Q: What does r2SCAN+rVV10 give for wurtzite GaN with Li on 12.5% of the cation sites and Ti on 25% of the cation sites (stress-free, one quasi-random Ga30Ti12Li6N48 cell, lowest unconstrained path found for polarization reversal in 48 formula units)?
A: The volume per cation site at the transition state is 23.51 Å³, the transition-state c/a ratio is 1.593 and the calculated band gap (at the transition state) is 1.67 eV.

Task: estimate the hybrid DFT (HSE06) result for C at an interstitial site near the interface of nitrided SiO₂ on 4H-SiC(112̄0) (0.1 Å into the amorphous SiO2 from interface 2, bonded to 1 H + 1 N + 1 Si at charge +2, bonded to 1 O + 2 Si at charge -2) (remark: one site in one model; the defect moves or rebonds away from this site; this method missed its lab check).
Answer: U_eff (q = +1) 0.03 eV

Task: estimate the rev-vdW-DF2 result for the band of the rock of CH3 bonded to C (mixed with the rock of CH2 bonded to C and N; the highest in wavenumber of 3 such; one mode per cell) at the reacting site after the step O-H* + SiMe3(NEt2) → O-SiMe2(NEt2)* + CH4 on Q³ α-cristobalite SiO₂(101) surface (4.9 SiOH nm⁻²) (1.6 nm² cell) (remark: such values missed their lab check in r2SCAN+rVV10; the product may have lower forms).
Answer: vibrational frequency in the harmonic approximation 1172 1/cm

Q: What does r2SCAN+rVV10//rev-vdW-DF2 give for the surface reaction CH₃CH₂OH(ads) → CH₃CH₂O(ads) + H(ads) on Mo(110) precovered with 2.3 ethylcyclopentadienyl groups per nm² (1.75 nm² cell) (remark: the same calculation in rev-vdW-DF2 missed its lab check on clean surfaces' barriers)?
A: The activation energy from the adsorbed reactant is 0.17 eV and the activation barrier for the back reaction starting from separately adsorbed products is 2.11 eV.

Task: estimate the ωB97M-V//ωB97X-D3(BJ) result for gaseous Nb(SiMe3)F3 (name: trifluoro(trimethylsilyl)niobium) (remark: not checked against measurements).
Answer: adiabatic electron affinity (AEA) 1.48 eV

Q: What does hybrid DFT (HSE06) give for the gold–chromium complex (Au_Si–Crᵢ) in elemental silicon (net spin 2 μB at charge +1 and 3 μB at charge 0) (remark: may be a broken-symmetry spin state)?
A: The E(+/0) - E_VBM is 0.24 eV and the E_CBM - E(+/0) is 0.90 eV.

Q: What does ωB97M-V/C-PCM//B3LYP-D4 give for the cleavage of the In–P bond by HF in water for the In(OH)₂(H₂O)-PH₂ cluster model of InP (4 further explicit waters, etchant at 1 mol/L, a path on which the metal first binds the new group) (remark: this method missed its lab check; includes the metal's uptake of water; the metal may hold too few waters)?
A: The ΔG of the product complex vs. separated reactants (25 °C) is -22.2 kJ mol⁻¹.

Task: estimate the harmonic transition-state theory on optB88-vdW//rev-vdW-DF2 result for the reaction Ir(EtCp)(chd)* → Ir(chd)* + (EtCp)* on Ir(111) precovered with 5.0 O per nm² (1.61 nm² cell, chd: 1,3-cyclohexadiene) (remark: the same calculation in rev-vdW-DF2 missed its lab check on clean surfaces' barriers; any barrier to entering the layer is left out; DFT didn't follow the whole path; may be too fast, as any rise to the separated fragments isn't counted).
Answer: log10 of the reactive sticking coefficient at 300 °C, neglecting site blocking by the layer -1.1

Q: What does ωB97X-V give for the transition state of the gas-phase ligand exchange Mo(N(CH3)2)4 + Si2H6 → MoH(N(CH3)2)3 + CH3N(CH3)SiH2SiH3 (triplet path, step 2 of 2)?
A: The length of the Mo–N bond that is cleaved in the reaction is 2.16 angstrom, the Mayer bond index of the Mo-N bond that the reaction cleaves is 0.44, the length of the Si–H bond that is cleaved in the reaction is 1.63 angstrom, the Mayer bond index of the Si-H bond that the reaction cleaves is 0.59, the distance between the Mo and H atoms that become bonded in the reaction is 1.96 angstrom and the Mo-H MBO (bond formed on reaction) is 0.32.

Task: estimate the DFT (r2SCAN) result for Sr on B's site in BN (space group F-43m).
Answer: nearest-neighbor Sr-N distance (charge state 0) 1.98 angstrom, distance of the Sr atom from the lattice site, charge 0 0.18 angstrom, nearest-neighbor Sr-N distance (charge state -1) 2.01 angstrom and distance of the Sr atom from the lattice site, charge -1 0.03 angstrom

Q: What does HSE06 on r2SCAN geometries give for an O atom (bonded to 2 In and 2 Ga; 3.91 Å from the defect) at an O vacancy (charge +2; the missing O was bonded to 3 In; nearest metals In at 2.2 Å, In at 2.3 Å, In at 2.5 Å, In at 3.4 Å and In at 3.4 Å) in amorphous In-Ga oxide (In:Ga = 2:1) (remark: such values missed their lab check; a learned potential made the glass)?
A: The electric quadrupole coupling constant C_Q of the O-17 nucleus is -1.40 MHz.

Task: estimate the transition-state theory on r2SCAN+rVV10 result for the reaction Si-O + HCl → Si-Cl + H-O of one molecule with one Si-O bond in a-Si₄O₅N₂ (at one 1.63 Å bond picked for a low transition state, with the attacked Si bonded to 3 O and 1 N, and the leaving O to 2 Si at an angle of 131° to the bond) (remark: not checked against measurements; a learned potential made the glass; rough, as the saddle's unstable mode wasn't resolved; the attacked bond doesn't fully break; no tunnelling or back reaction).
Answer: log10 of the attempt frequency in s⁻¹ at 900 °C, including the zero-point energy factor 11.4